4H-SiC (space group P63mc), O on C's site, 4H polytype, hexagonal (h) C site, charge +1, 1 unpaired electron, no free-carrier scattering, 1e20 defects/cm³, averaged over directions | r2SCAN + T-matrix and Boltzmann transport (remark: this method missed its lab check on dopants that give free carriers; leaves out scattering by the defect's spin or reorientation) | LTC at room temperature with the defect modelled solely by its mass difference ΔM: 425 W/m·K